DFT results

With a hydrogen-like model (on r2SCAN's band mass), we obtain for interstitial N in Ca3Mg2Cu2P4 (P-3m1) (remark: a hydrogen-like estimate) an acceptor level position above Ev of 0.02 eV and a depth of the defect's deepest level from the nearer band edge of 0.02 eV.
With r2SCAN+rVV10, against HSE06's band edges, we obtain for interstitial oxygen (O_i) in alacranite (As8S9) an acceptor level position above Ev of 1.92 eV and a depth of the defect's deepest level from the nearer band edge of 0.47 eV.
With r2SCAN, against HSE06's band edges, we obtain for gallium at the germanium position (Ga_Ge) in post-perovskite magnesium metagermanate an acceptor level position above Ev of 1.37 eV and a depth of the defect's deepest level from the nearer band edge of 1.37 eV.
With r2SCAN+rVV10, against HSE06's band edges, we obtain for interstitial cobalt (Co_i) in monoclinic SnGeTe2 (Pm, #6) an acceptor level position above Ev of 0.05 eV and a depth of the defect's deepest level from the nearer band edge of 0.05 eV.
Calculations on copper at the zinc position (Cu_Zn) in rhombohedral Zn2TeSe (R3m, #160) with r2SCAN+rVV10, against HSE06's band edges yield an acceptor level position above Ev of 0.37 eV and a depth of the defect's deepest level from the nearer band edge of 0.37 eV.
With r2SCAN+rVV10, against HSE06's band edges, we obtain for C on Se's site in W3MoSe8 (P-6m2) an acceptor level position above Ev of 0.98 eV and a depth of the defect's deepest level from the nearer band edge of 0.45 eV.
With a hydrogen-like model (on r2SCAN's band mass), we obtain for scandium at the hafnium position (Sc_Hf) in tetragonal MgHfN2 (I41/amd, #141) (remark: a hydrogen-like estimate) an acceptor level position above Ev of 0.00 eV and a depth of the defect's deepest level from the nearer band edge of 0.00 eV.
Calculations on As on Se's site in Ga4SnSb2Se (I-42m) with a hydrogen-like model (on r2SCAN+rVV10's band mass) (remark: a hydrogen-like estimate) yield an acceptor level position above Ev of 0.02 eV and a depth of the defect's deepest level from the nearer band edge of 0.02 eV.
With a hydrogen-like model (on r2SCAN+rVV10's band mass), we obtain for lead at the arsenic position (Pb_As) in rhombohedral As2Te2Se (R-3m, #166) (remark: a hydrogen-like estimate) an acceptor level position above Ev of 0.00 eV and a depth of the defect's deepest level from the nearer band edge of 0.00 eV.
With r2SCAN+rVV10, against HSE06's band edges, we obtain for silver at the cadmium position (Ag_Cd) in monoclinic HgCd2Se3 (Cc, #9) an acceptor level position above Ev of 0.18 eV, a depth of the defect's deepest level from the nearer band edge of 0.18 eV, a photon energy ħω_max at the maximum of the defect emission band of 0.66 eV and a classical carrier capture barrier ΔEb of 1.10 eV.
With r2SCAN, against HSE06's band edges, we obtain for arsenic at the sulfur position (As_S) in orthorhombic Cd2ZnS3 (Imm2, #44) an acceptor level position above Ev of 1.08 eV and a depth of the defect's deepest level from the nearer band edge of 1.08 eV.
Calculations on Sn on Sb's site in Sb2Te3 (R-3m) with a hydrogen-like model (on r2SCAN+rVV10's band mass) (remark: a hydrogen-like estimate) yield an acceptor level position above Ev of 0.00 eV and a depth of the defect's deepest level from the nearer band edge of 0.00 eV.
With r2SCAN, against HSE06's band edges, we obtain for arsenic at the germanium position (As_Ge) in monoclinic Cu2GeO3 (Cc, #9) an acceptor level position above Ev of 0.56 eV and a depth of the defect's deepest level from the nearer band edge of 0.56 eV.
With r2SCAN, against HSE06's band edges, we obtain for silver at the zinc position (Ag_Zn) in wurtzite zinc(II) oxide (P63mc, #186) an acceptor level position above Ev of 1.44 eV, a depth of the defect's deepest level from the nearer band edge of 1.09 eV, a photon energy ħω_max at the maximum of the defect emission band of 0.44 eV and a classical carrier capture barrier ΔEb of 0.07 eV.
Calculations on interstitial nitrogen (N_i) in tetragonal PbSnTe2 (P4/mmm, #123) with a hydrogen-like model (on r2SCAN+rVV10's band mass) (remark: a hydrogen-like estimate) yield an acceptor level position above Ev of 0.00 eV.
With r2SCAN, against HSE06's band edges, we obtain for tantalum at the molybdenum position (Ta_Mo) in orthorhombic Cu2MoO4 (Fddd, #70) an acceptor level position above Ev of 0.14 eV and a depth of the defect's deepest level from the nearer band edge of 0.14 eV.
With r2SCAN, against HSE06's band edges, we obtain for tin at the tellurium position (Sn_Te) in chalcopyrite copper aluminum telluride an acceptor level position above Ev of 0.95 eV and a depth of the defect's deepest level from the nearer band edge of 0.95 eV.
Calculations on As on Se's site in ZnBe2Se3 (Cc) with r2SCAN, against HSE06's band edges yield an acceptor level position above Ev of 1.14 eV and a depth of the defect's deepest level from the nearer band edge of 1.14 eV.
With r2SCAN+rVV10, against HSE06's band edges, we obtain for Au on Mg's site in Mg4CdSe5 (P3m1) an acceptor level position above Ev of 1.13 eV and a depth of the defect's deepest level from the nearer band edge of 1.13 eV.
Calculations on Y on Ti's site in Ba7SrTi8O24 (I4mm) with r2SCAN, against HSE06's band edges yield an acceptor level position above Ev of 0.38 eV and a depth of the defect's deepest level from the nearer band edge of 0.38 eV.
Calculations on Zn on Al's site in wurtzite AlN (P63mc) with r2SCAN, against HSE06's band edges yield an acceptor level position above Ev of 1.30 eV, a depth of the defect's deepest level from the nearer band edge of 1.30 eV, a photon energy ħω_max at the maximum of the defect emission band of 3.77 eV and a classical carrier capture barrier ΔEb of 6.72 eV.
Calculations on hafnium at the niobium position (Hf_Nb) in wolframite-type scandium orthoniobate with r2SCAN, against HSE06's band edges yield an acceptor level position above Ev of 0.99 eV and a depth of the defect's deepest level from the nearer band edge of 0.99 eV.
With r2SCAN+rVV10, against HSE06's band edges, we obtain for silicon at the arsenic position (Si_As) in monoclinic Ga3AsTe2Se (Cm, #8) an acceptor level position above Ev of 0.14 eV and a depth of the defect's deepest level from the nearer band edge of 0.14 eV.
Calculations on phosphorus at the tellurium position (P_Te) in tetragonal Mg2CdZn2Te5 (I-4m2, #119) with r2SCAN+rVV10, against HSE06's band edges yield an acceptor level position above Ev of 0.37 eV and a depth of the defect's deepest level from the nearer band edge of 0.37 eV.